Computed values

1. alpha-Al2O3 (R-3c), Cl on O's site next to a vacancy of Al, charge -2, atom: O with 3 Al at 1.76 to 1.83 Å, 2.1 Å from the defect: HSE06 ΔSCF on r2SCAN geometries (remark: such values missed their lab check) ΔE_B(O 1s) relative to the perfect crystal -2.14 eV
2. SiO2/Si(001) (model 2), O atom (bonded to 2 Si at 1.59 Å with an angle of 163°; 3.6 Å from the defect's centre; 3.9 Å into the amorphous SiO2 from the interface) at an O vacancy (charge 0; 2.5 Å into the amorphous SiO2 from the interface) in a stack: r2SCAN ΔSCF on HSE06 geometries (remark: atoms' shifts narrowly missed their lab check; one small model of the interface) O 1s binding energy shift relative to the average inside the defect-free amorphous SiO2 -0.20 eV
3. amorphous In-Ga-Zn oxide (In:Ga:Zn = 2:1:1), O atom (neighbours Ga at 1.89 Å (which has 4 O), Zn at 2.02 Å (4 O), In at 2.27 Å (6 O), In at 2.35 Å (6 O)), defect-free, quenched sample 6: LAK ΔSCF on r2SCAN geometries (remark: not checked against measurements; a learned potential made the glass) ΔBE(O 1s) relative to the O mean in the defect-free film 0.00 eV
4. a-InGaZnO4 (cooling rate 270 K/ps), O atom (neighbours In at 2.18 Å (which has 5 O), In at 2.22 Å (5 O), In at 2.26 Å (6 O), In at 2.27 Å (5 O)), defect-free, melt-quenched sample 8: HSE06 ΔSCF on r2SCAN geometries (remark: not checked against measurements; a learned potential made the glass) ΔBE(O 1s) relative to the O mean in the defect-free film -0.30 eV
5. amorphous 1:1:2 indium-gallium-zinc oxide, O atom (of those within 4 Å) whose 1s level changes most at an O vacancy holding one H (charge +1): r2SCAN ΔSCF (remark: not checked against measurements; a learned potential made the glass; without the cell's charged background, about 0.2 eV higher per unit of positive charge; some sites include a lasting rearrangement of the glass) mean O 1s binding energy of 17 sites minus that of all O atoms in the defect-free film 0.22 eV, O 1s BE shift vs. the defect-free film's O mean (lowest of 17 sites) -0.93 eV, O 1s binding energy minus its mean over O atoms in the defect-free film, highest of 17 sites 0.78 eV
6. amorphous InGaZnO4 capped with amorphous HfO2, O atom (bonded to 1 Ga at 1.89 Å, 1 Zn at 1.90 Å and 2 In at 2.24 to 2.38 Å; 6.4 Å into the amorphous InGaZnO4 from the interface) in a stack: r2SCAN ΔSCF on HSE06 geometries (remark: atoms' shifts narrowly missed their lab check; one small model of the interface) O 1s BE shift (reference: mean peak position inside the amorphous InGaZnO4 film) 0.48 eV
7. amorphous 5:1:6 indium-gallium-zinc oxide, random atom, defect-free: r2SCAN ΔSCF (remark: not checked against measurements; a learned potential made the glass) mean O 1s binding energy of 32 sites minus that of all O atoms in the defect-free film -0.04 eV, O 1s BE shift vs. the defect-free film's O mean (lowest of 32 sites) -0.73 eV, O 1s binding energy minus its mean over O atoms in the defect-free film, highest of 32 sites 0.93 eV, 1σ width of the O 1s core-level shift (CLS) distribution for 32 sites 0.33 eV, O 1s core-level binding energy shift relative to the O average in the defect-free film, averaged over the 5 sites bonded to 2 In and 2 Zn -0.06 eV, O 1s core-level binding energy shift relative to the O average in the defect-free film, averaged over the 5 sites bonded to 3 In and 1 Zn -0.16 eV
8. bare monoclinic ZrO2(-111), O atom (bonded to C, and to Zr of the surface) of intact adsorbed HCOOH, coverage 0.75 per nm²: r2SCAN ΔSCF on r2SCAN+rVV10 geometries (remark: not checked against measurements; at best metastable, as a reacted form is lower) O 1s core-level shift (CLS) from the line of O bound to C in gas-phase HCOOH -2.45 eV, initial-state contribution to the O 1s core-level shift relative to O bonded to C in gas-phase HCOOH -0.18 eV, screening contribution to the O 1s binding energy shift with respect to O bound to C in gaseous HCOOH -2.27 eV
9. bare (110)-oriented molybdenum surface, O atom (bonded to C, and to Mo of the surface) of intact adsorbed tricarbonyl(2,3-dimethylbutadiene)ruthenium, adsorbed at an areal density of 0.89/nm²: PBEsol ΔSCF on r2SCAN+rVV10 geometries (remark: not checked against measurements; at best metastable, as a reacted form is lower) ΔBE(O 1s) vs. O bonded to C in Ru(dmbd)(CO)3(g) (adsorbate-free surface work function added) -3.51 eV
10. N-incorporated SiO2 on the polar surfaces of 4H-SiC, O atom (bonded to 1 C at 1.44 Å and 1 Si at 1.63 Å with an angle of 133°; 0.7 Å into the amorphous SiO2 from the interface at the C face (000-1) of 4H-SiC) in a stack: HSE06 ΔSCF (remark: atoms' shifts narrowly missed their lab check; one small model of the interface) O 1s BE shift (reference: mean peak position inside the amorphous SiO2 film) -0.31 eV
11. monoclinic hafnia (P2_1/c), Au substituting for Hf, charge -1, atom: O with 1 Au at 1.96 Å and 2 Hf at 2.03 to 2.19 Å, 2.0 Å from the defect: HSE06 ΔSCF on r2SCAN geometries (remark: such values missed their lab check) oxygen 1s core-electron binding energy minus its value at the same site in the defect-free lattice 0.14 eV, ΔE_B(O 1s) relative to the perfect-crystal O site average -0.12 eV
12. silanol-terminated SiO2 (α-cristobalite, (101) face) with 4.9 single ≡Si–OH sites per nm², O atom (in C6H18N3O3Sn; bonded to O and C; accepting an H bond from O) of the adsorbed product of the step O-Sn(NMe2)3* + O3 → O-Sn(NMe2)2(NMeCH2-OOOH)* (earlier: Sn(NMe2)4 binds at O-H and loses NMe2 as HNMe2), adsorbed at an areal density of 0.61/nm²: PBEsol ΔSCF on r2SCAN+rVV10 geometries (remark: not checked against measurements; the product may have lower forms; less sure, as electrons probably drifted into a level that the hole pulls down) ΔE_B(O 1s) relative to O-bound O in O3 gas -2.49 eV